Computed values

Calculations on the ruthenium cobalt platinum silicide RuCo<sub>2</sub>Pt<sub>2</sub>Si<sub>10</sub> (I4mm) (under an applied pressure of 12 GPa) with PBE yield an electronic DOS in a window of about ±0.4 eV centered on the Fermi energy of 0.273 states/eV per atom.